Computed values

TiSi (space group Pnma), Zn impurity, rich limits set by the pure elements or spontaneous vacancies, ignoring other compounds by RPBE on r2SCAN geometries (remark: not checked against measurements) => equilibrium activation energy for diffusion by the interstitial mechanism, relative to its most stable site (Ti-rich limit) 5.99 eV, equilibrium activation energy for diffusion by the interstitial mechanism, relative to its most stable site (Si-rich limit) 4.51 eV
ZrB2 (space group P6/mmm), Au impurity, rich limits set by the pure elements or spontaneous vacancies, ignoring other compounds by r2SCAN (remark: not checked against measurements; may not be converged with the cell's size; this route is in doubt) => equilibrium activation energy for diffusion by the interstitial mechanism, relative to its most stable site (Zr-rich limit) 10.58 eV, equilibrium activation energy for diffusion by the interstitial mechanism, relative to its most stable site (B-rich limit) 10.21 eV
Ta4N5 (space group I4/m), K impurity, rich limits set by the pure elements or spontaneous vacancies, ignoring other compounds by optB86b-vdW on r2SCAN geometries (remark: not checked against measurements) => equilibrium activation energy for diffusion by the interstitial mechanism, relative to its most stable site (Ta-rich limit) 5.44 eV, equilibrium activation energy for diffusion by the interstitial mechanism, relative to its most stable site (N-rich limit) 6.60 eV
RuSi (space group Pm-3m), dissolved Pt, rich limits set by the pure elements or spontaneous vacancies, ignoring other compounds by PBEsol on r2SCAN geometries (remark: not checked against measurements) => equilibrium activation energy for diffusion by the interstitial mechanism, relative to its most stable site (Ru-rich limit) 7.55 eV, equilibrium activation energy for diffusion by the interstitial mechanism, relative to its most stable site (Si-rich limit) 8.47 eV